Simulation summary

Calculations on SiHCl2/CoSi2(111) (Si-terminated) with r2SCAN+rVV10//rev-vdW-DF2 (remark: the same calculation in rev-vdW-DF2 missed its lab check) yield a formation energy (against HCl(g), SiH4(g) and H2(g)) of -2.80 eV.
With HSE, we obtain for AlN (wurtzite), Ca content 4.17% and Ge content 4.17% of cation sites (stress-free, one quasi-random Al44Ca2Ge2N48 cell) (remark: the same calculation in r2SCAN+rVV10 missed its lab check) an electromechanical coupling kt² of 7.0 %.
With r²SCAN, we obtain for interstitial O paired with Al at the La position in hexagonal La2O3 (P-3m1, no. 164) (in its lowest form at each charge) (remark: the supercell may bias an open shell's anisotropy; not checked against measurements) a slope of the formation energy with tensile biaxial strain in the (001) plane (charge +1, Fermi level at the valence band top) of 222 meV/%, a slope of the formation energy with tensile strain under uniaxial stress along [100] (charge +1, Fermi level at the valence band top, minimum over orientations) of -30 meV/% and a slope of the formation energy with tensile strain under uniaxial stress along [100] (charge +1, Fermi level at the valence band top, maximum over orientations) of 86 meV/%.
With r2SCAN+rVV10, we obtain for Pca2₁ HfO2 with 12.5% Y on cation sites, compensated by vacancies on 3.12% of O sites ((111) film at +2% biaxial strain, one quasi-random Hf28Y4O62 cell) a mean Bader charge of Y of 2.25 e, a mean Bader charge of Hf of 2.72 e and a mean Bader charge of O of -1.38 e.
Calculations on the in-layer Pt interstitial defect in free-standing ML 1T-PtS2 with r2SCAN+rVV10 (remark: the same atoms are lower as another defect; not checked against measurements) yield a formation energy when neutral (from fcc Pt) of 2.90 eV, a formation energy when neutral (Pt-rich) of 2.90 eV and a formation energy when neutral (S-rich) of 4.00 eV.
Calculations on the reaction HBr(g) → Br(surface) + 1/2 H2(g) on initially bare Cu(100), after adsorbing 3.9 Br per nm² (1.01 nm² cell) with r2SCAN+rVV10 (remark: this method missed its lab check) yield a mean reaction energy (from zero up to this coverage) of -1.88 eV.
With rev-vdW-DF2//r2SCAN+rVV10, we obtain for acetylacetone (enol) adsorbed on Si(110), with one H on each top Si atom (coverage 0.80 per nm², intact) (remark: not checked against measurements; at best metastable, as a reacted form is lower in r2SCAN+rVV10) an adsorption energy (negative if bound) of -0.40 eV.
With harmonic transition-state theory on r2SCAN+rVV10//rev-vdW-DF2, we obtain for the bond scission of adsorbed CoO(CH2CHCH2) that gives Co(CH2CHCH2)* and O* on cobalt (0001) (remark: the same calculation in rev-vdW-DF2 missed its lab check on barriers) a log10 of the forward rate constant in s⁻¹ (200 °C) of 7.6, a log10 of the forward rate constant in s⁻¹ (300 °C) of 8.5, a log10 of the forward rate constant in s⁻¹ (400 °C) of 9.1 and a log10 of the backward rate constant in s⁻¹ (300 °C, per site at unit coverages) of 11.7.
Calculations on the gas-phase reaction Ga(tBu)3 → GaH(tBu)2 + Me2C=CH2 with PBE0-D3(BJ) yield a magnitude of the transition state's imaginary frequency of 793 cm-1, a C-H distance in the transition state (breaking bond) of 1.683 Å, a Ga-C distance in the transition state (breaking bond) of 2.215 Å and a Ga-H distance in the transition state (forming bond) of 1.673 Å.
Calculations on an O atom (neighbours Ga at 1.81 Å (which has 4 O), Ga at 1.82 Å (4 O), Zn at 1.96 Å (4 O)) in amorphous InGaZnO4 (defect-free, quenched sample 3, 1 eV broadening, energy scale calibrated to ZnO's measured peak) with r2SCAN with half a core hole (remark: not checked against measurements; a learned potential made the glass) yield a peak cross-section of the O K-edge absorption (1st of 2 peaks) of 1.07 Mb and a peak cross-section of the O K-edge absorption (2nd of 2 peaks) of 1.16 Mb.
Calculations on Sr in place of Hf at the 180° domain wall on (010) in polar orthorhombic (Pca21) HfO2 (with the tetragonal pattern kept and the polar layers in register, charge -2, defect at (0, 0, 0) of the non-polar parent's cell, one defect per 53 Å² of wall, wall moving with oxygen staying in its cation tetrahedron) with r2SCAN+rVV10 (remark: not checked against measurements) yield a barrier for the same area of wall without the defect of 0.264 eV.
Calculations on the cleavage of the Si–Si bond in the Si cluster model SiH2F-SiH3 by aqueous OH⁻ (3 further explicit waters, etchant at 1 mol/L, associative path) with ωB97M-V/C-PCM//B3LYP-D4 (remark: this method missed its lab check; no saddle was found, so a constrained structure stands in for it; in ωB97M-V/SMD it lies below a neighboring minimum, so is no barrier from that side) yield a Gibbs energy of the first transition state relative to the separated reactants (Si-O forms and H transfer, 25 °C) of 35.9 kJ/mol.
With r²SCAN, we obtain for a Ga atom (neighbours O at 1.82, 1.83, 1.85 and 1.92 Å; nearest metal Ga at 2.80 Å; 2.62 Å from the defect) at interstitial H (charge +1; as a hydroxyl; nearest metals Ga at 2.4 Å, Ga at 2.6 Å, In at 2.7 Å, Ga at 2.9 Å and Ga at 3.6 Å) in amorphous indium-gallium oxide (1:5 In:Ga) (remark: such values missed their lab check; a learned potential made the glass) a quadrupole coupling C_Q of ⁷¹Ga of 20.1 MHz and a field-gradient asymmetry η of 0.42.
Calculations on Ta migration by the vacancy mechanism in Ta2C (P-3m1) (self-diffusion) with RPBE on r2SCAN geometries (remark: not checked against measurements; activation energies built on it missed their lab check) yield a migration barrier (within the (001) plane) of 3.01 eV and a upper bound on the migration barrier (in all three dimensions) of 5.66 eV.
With PBEsol ΔSCF on HSE06 geometries, we obtain for a Hf atom (bonded to 6 O at 1.97 to 2.38 Å; 3.5 Å into the amorphous Hf0.5Zr0.5O2 from the SiO2/Hf0.5Zr0.5O2 interface nearest the channel's lower face) in a stack of Hf0.5Zr0.5O2/SiO2/(001) Si heterostructure (remark: atoms' shifts narrowly missed their lab check; one small model of the interface; a final state kept from drawing electrons into an empty level; the frozen core made Hf's shifts 21% too large in test molecules) a core-level Hf 4f binding-energy shift (relative to the mean line inside the amorphous Hf0.5Zr0.5O2) of 0.16 eV, an initial-state part of the Hf 4f shift (relative to the mean line inside the amorphous Hf0.5Zr0.5O2) of 0.16 eV and a final-state (screening) part of the Hf 4f shift (relative to the mean line inside the amorphous Hf0.5Zr0.5O2) of 0.00 eV.
With r2SCAN+rVV10, we obtain for the reaction MoO2Cl2 → MoO2Cl* + Cl* (dissociative adsorption) on clean buckled-dimer Ge(100)-p(2×2) (1.28 nm² cell) (remark: not checked against measurements) an adsorption energy before reaction (negative if bound) of -1.53 eV, a reaction energy (from the separated reactants to the product) of -1.90 eV and a reaction energy (from the separated reactants to the product, at the best site found) of -2.07 eV.
With PBEsol ΔSCF on r2SCAN+rVV10 geometries, we obtain for a C atom (in CH3Ga; bonded to 3 H and Ga) of reacted GaMe3 (split into CH3Ga (on Ir) and 2 × CH3 (on Ir)) on pristine iridium (111) substrate (coverage 0.98 per nm²) (remark: not checked against measurements; other products may be lower) a core-level C 1s binding-energy shift (relative to C bonded to 3 H and Ga in gaseous GaMe3, after adding the adsorbate-free surface's work function) of -0.40 eV.
With r²SCAN, we obtain for an O atom (bonded to 1 Ga and 2 Zn; 3.18 Å from the defect) at interstitial H (charge -1; as a hydroxyl; nearest metals Zn at 2.4 Å, Ga at 2.4 Å, Zn at 2.6 Å, Ga at 2.9 Å and Zn at 3.2 Å) in amorphous InGaZnO_x (In/Ga/Zn molar ratio 1/3/6) (remark: such values missed their lab check; a learned potential made the glass; it may ionize in a larger cell; metals trap two of the electrons, and in HSE06 such forms are almost never as stable as charge +1) a quadrupole coupling C_Q of ¹⁷O of 5.25 MHz and a field-gradient asymmetry η of 0.32.
With ωB97M-V/SMD//B3LYP-D4, we obtain for the aqueous Ga(OH)2(H2O)-NH2 + OH⁻ reaction (Ga–N cleavage, GaN cluster model) (3 further explicit waters, etchant at 1 mol/L, hydrolysis) (remark: this method missed its lab check; the change with temperature is unreliable; the metal has fewer neighbors than in many solids, so may react far more easily than its film; the metal may hold too few waters; ωB97M-V's barriers on metals are below measured ones) a Gibbs energy barrier at 80 °C (largest rise from the reactants or any minimum reached first) of 9.2 kJ/mol and a log10 of the Eyring rate per bond in s⁻¹ (80 °C, 1 mol/L of etchant) of 11.5.
With scalar-relativistic r2SCAN, we obtain for a pair of neutral Pd and Ba atoms in vacuum (lowest electronic state found, spin-unrestricted) an expectation value of S² (0.8 Å apart) of 2.03, an expectation value of S² (0.9 Å apart) of 0.00, an expectation value of S² (1 Å apart) of 0.00, an expectation value of S² (1.1 Å apart) of 0.00, an expectation value of S² (1.2 Å apart) of 0.00 and an expectation value of S² (1.3 Å apart) of 0.00.
With r2SCAN-D4//PBE0-D3(BJ), we obtain for the gas-phase reaction Hf(NEtMe)4 → Hf(NEtMe)3 + NEtMe (remark: not checked against measurements) a bond dissociation enthalpy at 298 K of 363.4 kJ/mol.
Calculations on Sn-doped polar orthorhombic HfO2 (Pca2₁) with Sn on 6.25% of cation sites (stress-free, one quasi-random Hf30Sn2O64 cell) with r²SCAN (remark: not checked against measurements) yield a lattice constant a of 5.255 Å, a lattice constant b of 5.027 Å and a lattice constant c of 5.062 Å.
Calculations on the bond scission of adsorbed CH4 that gives CH3* and H* on ruthenium (10-15) with optB88-vdW//rev-vdW-DF2 (remark: the same calculation in rev-vdW-DF2 missed its lab check) yield an activation barrier from the adsorbed reactant of 0.57 eV and an energy of the transition state relative to the gas-phase reactant of 0.27 eV.
Calculations on gas-phase HONO fragmentation yielding NO and OH (parent molecule: nitrous acid) with PBE0-D3(BJ)//ωB97X-D3(BJ) (remark: not checked against measurements) yield a bond dissociation energy at 0 K of 2.09 eV.
Calculations on O-deficient, Er-doped monoclinic Hf0.5Zr0.5O2 (P21/c), 6.25% of cation sites holding Er and 1.56% of O sites empty for charge neutrality (clamped to the polar phase's (001) plane at 0% biaxial strain, in its own lowest orientation, one quasi-random Hf15Zr15Er2O63 cell) with r2SCAN+rVV10 yield a volume per cation site of 34.79 Å³ and a mean in-plane stress (positive if tensile) of -1.1 GPa.
With RPBE//rev-vdW-DF2, we obtain for adsorbed layer of Cl atoms on W(110) (1.14 nm² cell) (remark: at best metastable in rev-vdW-DF2; lies above a mixture of thinner and denser layers in rev-vdW-DF2) a mean formation energy per adsorbate (13.2 per nm², against Cl2(g)) of -1.22 eV.
Calculations on a Zn atom (bonded to 4 O at 1.87 to 2.03 Å) in amorphous InGaZnO_x (In/Ga/Zn molar ratio 5/1/6) (defect-free, quenched sample 3) with HSE06 on r2SCAN geometries (remark: such values missed their lab check; a learned potential made the glass) yield a quadrupole coupling C_Q of ⁶⁷Zn of -20.7 MHz.
Calculations on a surface N atom (bonded to 3 Ga, and to B of the adsorbate; level with the adsorbate-free surface's top heavy atom) beside reacted BCl3 (split into BCl2 (on N) and Cl (on Ga)) on clean (10-10) surface of GaN (coverage 1.01 per nm²) with PBEsol ΔSCF on r2SCAN+rVV10 geometries (remark: its lab check passed, but had no case like this; other products may be lower) yield a core-level N 1s binding energy (from the vacuum level of the adsorbate-free surface, calibrated to one measured line) of 403.15 eV and a core-level N 1s binding-energy shift (relative to the substrate's own line) of 1.07 eV.
With r2SCAN+rVV10//rev-vdW-DF2, we obtain for RuO3/RuAl(100) (Al-terminated) (remark: the same calculation in rev-vdW-DF2 missed its lab check on binding energies) a harmonic free energy of adsorption at 10 Pa (200 °C) of -5.44 eV, a harmonic free energy of adsorption at 10 Pa (300 °C) of -5.14 eV and a harmonic free energy of adsorption at 10 Pa (400 °C) of -4.85 eV.
With r2SCAN+rVV10, we obtain for the reaction SiHCl3(g) → SiHCl2* + Cl* (dissociative adsorption) at the two atoms of one dimer (bare Si and bare Si) on H-passivated Si(001)-2×1, except at the reaction site, with a single Ge atom in the closest non-bonded top-layer site of the same type (2.36 nm² cell) a length of the new Si-Si bond in the product of 2.34 Å and a length of the new Cl-Si bond in the product of 2.08 Å.
With HSE06-D3//r2SCAN+rVV10, we obtain for F2 adsorbed on fluorinated α-Al2O3(0001), with 15.3 bridging F per nm² (coverage 0.73 per nm², intact) (remark: not checked against measurements) an adsorption energy (negative if bound) of -0.06 eV.
Calculations on a Zn atom (bonded to 4 O at 1.92 to 2.05 Å) in amorphous InGaZnO_x (In/Ga/Zn molar ratio 2/1/2) (defect-free, quenched sample 4) with r²SCAN (remark: such values missed their lab check; a learned potential made the glass) yield a quadrupole coupling C_Q of ⁶⁷Zn of -14.1 MHz and a field-gradient asymmetry η of 0.68.